{"formula": "monoclinic Cu2ZnSiTeS3", "sg": "#8", "xc": "r2SCAN+rVV10", "formation enthalpy [eV per atom]": -0.52}
{"formula": "triclinic SnV3O9", "sg": "#2", "xc": "r2SCAN+U", "formation enthalpy [eV per atom]": -2.23}
{"formula": "Nb2AlC MAX phase", "sg": "P63/mmc", "xc": "DFT (r2SCAN)", "formation enthalpy [eV per atom]": -0.60}
{"formula": "BaGaGe2As3", "sg": "Pnma", "xc": "r2SCAN+rVV10", "formation enthalpy [eV per atom]": -0.55}
{"formula": "monoclinic TlIn3S5", "sg": "#12", "xc": "r2SCAN+rVV10", "formation enthalpy [eV per atom]": -0.75}
{"formula": "cubic MgCd3S4", "sg": "#215", "xc": "HSEsol", "formation enthalpy [eV per atom]": -0.96}
{"formula": "monoclinic BaCuSiTe3", "sg": "#7", "xc": "r2SCAN+rVV10", "formation enthalpy [eV per atom]": -0.79}
{"formula": "V3W3Si2", "sg": "R32", "xc": "DFT (r2SCAN)", "formation enthalpy [eV per atom]": -0.40}
{"formula": "monoclinic gadolinium tantalate", "sg": "#13", "xc": "DFT (r2SCAN)", "formation enthalpy [eV per atom]": -3.52}
{"formula": "trigonal Ba5Cr5O14", "sg": "#164", "xc": "DFT (r2SCAN)", "formation enthalpy [eV per atom]": -2.71}
{"formula": "tetragonal TaW2", "sg": "#139", "xc": "DFT (r2SCAN)", "formation enthalpy [eV per atom]": -0.12}
{"formula": "orthorhombic Tm5Zn2Te2", "sg": "#64", "xc": "r2SCAN+rVV10", "formation enthalpy [eV per atom]": -0.85}
{"formula": "monoclinic lithium metatitanate", "sg": "#12", "xc": "hybrid DFT (HSE06)", "formation enthalpy [eV per atom]": -2.75, "measured": "Li2TiO3 (A): formation enthalpy -1670.7 kJ/mol (298 K)"}
{"formula": "cubic Zr3Zn3C", "sg": "#227", "xc": "DFT (r2SCAN)", "formation enthalpy [eV per atom]": -0.56}
{"formula": "orthorhombic Ti4Al", "sg": "#74", "xc": "DFT (r2SCAN)", "formation enthalpy [eV per atom]": -0.19}
{"formula": "monoclinic SrCdTl", "sg": "#12", "xc": "DFT (r2SCAN)", "formation enthalpy [eV per atom]": -0.44}